Task: estimate the r2SCAN-D4//ωB97X-D3(BJ) result for gaseous TeH(NEtMe) (name: (ethylmethylamido)hydridotellurium) (remark: not checked against measurements; the ion is at best metastable).
Answer: adiabatic ionization energy 7.15 eV

Q: What does RPBE//rev-vdW-DF2 give for surface decomposition of WI₂* to WI* + I* on the Si termination of tetragonal-phase WSi₂(112) (remark: this method puts whole depositions too far uphill)?
A: The reaction energy (each species adsorbed separately) is -0.27 eV.

Q: What does HSE06 ΔSCF on r2SCAN+rVV10 geometries give for a Cl atom (in Cl3HMo; bonded to Mo; accepting 2 H bonds from O; one of 3 alike) of the adsorbed product of the step O-MoCl4* + AlHMe2 → O-MoHCl3* + AlMe2Cl (earlier: MoCl5 binds at O-H and loses Cl as HCl) on α-cristobalite SiO2(101) with 4.9 single silanols per nm² (coverage 0.61 per nm²) (remark: not checked against measurements; the product may have lower forms)?
A: The core-level Cl 2p3/2 binding-energy shift (relative to Cl bonded to H in gaseous HCl) is -2.15 eV.

Q: What does RPBE on r2SCAN geometries give for the recoil ejection of SiF from the surface of H/Si(100)-(2×1) (1 H per dimer atom, then H → F at 1.7 nm⁻²) (T = 0 K, supercell area 1.18 nm², outward normal recoil of the whole SiF species, with its Si atom 1.51 Å deeper than the topmost atom and 3 Si–Si bonds to the surface) (remark: the same calculation in r2SCAN missed its lab check on differences between elements' cohesive energies)?
A: The frozen-atom removal energy (to take neutral SiF far away with every atom frozen) is 5.69 eV.

Task: estimate the r2SCAN meta-GGA result for rhombohedral lithium tantalate (LiTaO₃) (No. 161) (LiNbO₃-type, uniaxial strain perpendicular to (101̄0), lateral lattice parameters fixed).
Answer: distance between the Li-O neighbours that the load stretches most (at 8.6% tensile strain) 2.422 Å, distance between the Li-O neighbours that the load stretches most (at 9% tensile strain) 2.460 Å, distance between the Li-O neighbours that the load stretches most (at 9.4% tensile strain) 2.516 Å, distance between the Li-O neighbours that the load stretches most (at 9.8% tensile strain) 2.560 Å, distance between the Li-O neighbours that the load stretches most (at 10.5% tensile strain) 2.636 Å and distance between the Li-O neighbours that the load stretches most (at 12% tensile strain) 2.786 Å

Q: What does RPBE on rescaled rev-vdW-DF2 geometries give for Ge_Cu in Cu(110) (site depth 1.2 Å) (remark: the same calculation in rev-vdW-DF2 missed its lab check on pure metals)?
A: The substitution energy (Ge taken from solid Ge, Cu returned to solid Cu) is -0.14 eV and the segregation energy (from the like site 3.7 Å deep, negative if this site is favored) is -0.21 eV.

Q: What does scalar-relativistic r2SCAN give for an isolated pair of neutral H and V atoms (lowest electronic state found, relative to the separate atoms) (remark: not checked against measurements; r2SCAN's free V atom has a configuration that isn't the lowest in CCSD(T))?
A: The interaction energy (0.35 Å apart) is 179.4 eV, the interaction energy (0.4 Å apart) is 126.7 eV, the interaction energy (0.45 Å apart) is 91.07 eV, the interaction energy (0.5 Å apart) is 66.63 eV, the interaction energy (0.6 Å apart) is 37.38 eV and the interaction energy (0.7 Å apart) is 21.89 eV.

Task: estimate the RPBE//rev-vdW-DF2 result for an adlayer of Al(CH3) on Ni(111) (0.85 nm² cell) (remark: not checked against measurements).
Answer: mean formation energy per adsorbate (1.2 per nm², against Al(s), CH4(g) and H2(g)) -0.53 eV, mean formation energy per adsorbate (3.5 per nm², against Al(s), CH4(g) and H2(g)) -0.52 eV, mean formation energy per adsorbate (4.7 per nm², against Al(s), CH4(g) and H2(g)) -0.50 eV, mean formation energy per adsorbate (5.9 per nm², against Al(s), CH4(g) and H2(g)) -0.48 eV, mean formation energy per adsorbate (7.1 per nm², against Al(s), CH4(g) and H2(g)) -0.42 eV and mean formation energy per adsorbate (8.3 per nm², against Al(s), CH4(g) and H2(g)) -0.31 eV